Al at the Σ3 (111)[1-10] symmetric tilt grain boundary in fcc Rh, one solute atom per 0.75 nm² by RPBE (remark: the same calculation in r2SCAN missed its lab check) => min E_seg vs. substitutional solute in bulk Rh (E_seg < 0: segregation favored) -0.07 eV